DD-RSH-CAM predicts that substitutional F on the O site in wurtzite beryllium oxide (remark: this charge state isn't settled) has a distance from the F atom to its nearest neighbour, Be (charge -3) of 1.58 Å and a displacement of the F atom from the lattice site (charge -3) of 0.92 Å.